DFT results

r²SCAN+rVV10 predicts that C8H12O6P2 in P21/c has an average electron effective mass of 4.10 m₀.